DFT results

Rb2RaCd2O4 (#12) / r²SCAN / rubidium electric field gradient (V_zz) 7.97 ×10²¹ V/m² / asymmetry parameter of the electric field gradient at Rb 0.34 / magnitude of e²qQ/h at the Rb site 25.7 MHz / position of the highest-frequency peak in the rubidium NQR spectrum 13.1 MHz / radium electric field gradient (V_zz) -33.5 ×10²¹ V/m² / asymmetry parameter of the electric field gradient at Ra 0.96